First-principles data

## Cu2Ag2Sr3P4 [P-3m1, trigonal]
DFT-PBEsol results
volume: 21 Å³ per atom

## IrTiGe [P63/mmc, hexagonal]
DFT-HSE06 results
remark: doubtful
density of states within about 0.2 eV of the Fermi level: 0.400 states/eV per atom